Computed values

gaseous GaHF2 (name: difluorohydridogallium) was studied in ωB97M-V//ωB97X-D3(BJ), where its ionization energy without geometry relaxation equals 13.31 eV. Within ωB97M-V//ωB97X-D3(BJ), gaseous Zn(vinyl)2 (name: divinylzinc) (remark: not checked against measurements) is found to have an ionization energy without geometry relaxation of 9.58 eV and an adiabatic ionization energy of 9.00 eV.